Task: estimate the DFT-PBEsol result for monoclinic Mg3Cd3HfO8 (C2/m) (remark: doubtful).
Answer: hole mass (harmonic mean over directions) 0.742 m_e

Q: What does DFT-r2SCAN give for Ga4In2N2Sb3As (P1)?
A: The mean distance from As to its 4 nearest neighbours is 2.542 Å.

Q: What does DFT-r2SCAN give for tetragonal TiPtPdZn (I-4m2) (constrained to the ScPtPdZn lattice)?
A: The resistivity from phonons at 300 K (in the basal plane) is 58.91 μΩ cm, the resistivity from phonons at 300 K (along c) is 79.28 μΩ cm, the electron-phonon coupling constant λ is 0.316 and the electrons' mean free path at 300 K is 5.171 nm.

Q: What does DFT-r2SCAN give for hexagonal Cu6InAl (P-6m2)?
A: The formation energy is -0.08 eV per atom.

Q: What does DFT-HSE06 give for zinc-blende HgSe (F-43m)?
A: The calculated band gap is 0.00 eV.
Measurements on it find a band gap of 0.0 eV (zero-gap material).

Task: estimate the DFT-PBEsol result for tetragonal CuCd2GaSe4 (I-4).
Answer: bulk modulus 60 GPa

Q: What does DFT-PBEsol give for monoclinic LuYO3 (P21/m)?
A: The bulk modulus is 82 GPa.

Task: estimate the AM05 result for VB4 (Immm).
Answer: density of states within about 0.2 eV of the Fermi level 0.306 states/eV per atom